DFT results

Task: estimate the r²SCAN result for W3Ge2 (space group P2_1/m) (spin-unpolarized).
Answer: formation energy 0.16 eV per atom

Task: estimate the r²SCAN result for Sr2LaO3 (space group P4/nmm).
Answer: formation energy -3.00 eV per atom

Q: What does r2SCAN+rVV10 give for Sr3Mn2Sb2Te2 (space group R-3m)?
A: The maximum on-site magnetic moment is 4.27 μB, the saturation magnetisation μ_0M_s is 0.00 T and the energy of the lowest non-ferromagnetic order relative to the ferromagnetic state is -208 meV per magnetic atom.

Q: What does r2SCAN+rVV10 give for MoMnSb2 (space group P3m1)?
A: The ρ_calc is 7.25 g/cc, the formation energy with respect to competing phases is 59 meV atom⁻¹, the cohesive energy of the solid is 3.83 eV per atom and the density of states at the Fermi energy is 0.38 per eV per atom.

Task: estimate the r2SCAN+rVV10 result for Y2Sc3P3 (space group C2/m).
Answer: V/N 23.7 Å³/atom

Q: What does r²SCAN give for Th2Fe2In (space group Immm)?
A: The maximum on-site magnetic moment is 2.44 μB, the saturation magnetisation μ_0M_s is 0.32 T, the Fermi-level spin polarization magnitude is 39 % and the energy of the lowest non-ferromagnetic order relative to the ferromagnetic state is 21.6 meV per magnetic atom.

Q: What does r2SCAN+rVV10 give for MgRu2Se5 (space group P63/mmc)?
A: The net magnetization is 0.00 μB per atom.

Task: estimate the r²SCAN result for Lu2MoN4 (space group Pnma) (no spin).
Answer: ρ_calc 8.28 g/cc and cohesive energy of the solid 6.20 eV per atom

Q: What does HSE give for Cs3Na2Al3TiF18 (space group Cm)?
A: The calculated energy gap is 6.73 eV.

Task: estimate the r²SCAN result for BaSr2Mn4Hg2As4 (space group Cmmm).
Answer: maximum on-site magnetic moment 3.89 μB, saturation magnetisation μ_0M_s 0.00 T, Fermi-level spin polarization magnitude 0.00 % and energy of the lowest non-ferromagnetic order relative to the ferromagnetic state -394 meV per magnetic atom

Task: estimate the r²SCAN result for dicalcium germanide (space group Fm-3m).
Answer: formation energy -0.72 eV per atom

Q: What does r2SCAN+rVV10 give for AgCdCr2V2Se8 (space group Imm2)?
A: The formation energy is -0.76 eV per atom.

Task: estimate the r²SCAN result for Ti3V2Fe10Sn2Ge2Sb (space group I4/mmm).
Answer: formation energy -0.12 eV per atom

Q: What does r²SCAN give for MoRu2Cu (space group Fm-3m)?
A: The ρ_calc is 10.97 g/cc, the cohesive energy of the solid is 5.41 eV per atom and the density of states at the Fermi energy is 1.194 per eV per atom.

Q: What does r²SCAN give for CuZr2N3 (space group P2/c)?
A: The formation energy is -1.30 eV per atom.

Task: estimate the r²SCAN result for Gd2RuO5 (space group C2/m).
Answer: formation energy -2.80 eV per atom

Task: estimate the r²SCAN result for Fe5Co2Al7 (space group P4/mmm).
Answer: compression modulus 147 GPa

Q: What does GGA-PBEsol give for Pd3TiS4 (space group Pm-3n)?
A: The net magnetization is 0.00 μB per atom.

Task: estimate the r²SCAN result for Nb6TcBi (space group Pm-3).
Answer: calculated energy gap 0.00 eV

Q: What does r²SCAN give for In2NbO3 (space group P2_1/c)?
A: The V/N is 16.6 Å³/atom.

Task: estimate the r²SCAN result for Sc2GaVN2 (space group P6_3/mmc).
Answer: calculated energy gap 0.00 eV

Q: What does GGA-PBEsol give for zirconium nitride (space group P6_3/mmc)?
A: The ρ_calc is 7.12 g/cc, the formation energy with respect to competing phases is 375 meV atom⁻¹ and the density of states at the Fermi energy is 0.35 per eV per atom.
In the lab, ZrN (rocksalt, Fm-3m) shows a density of 7.3 g/cm³ (X-ray density).

Task: estimate the r²SCAN result for Fe9Si (space group P4/mmm).
Answer: V/N 11.6 Å³/atom

Task: estimate the r2SCAN+U result for Fe3GaO6 (space group Ia-3).
Answer: net magnetization 0.00 μB per atom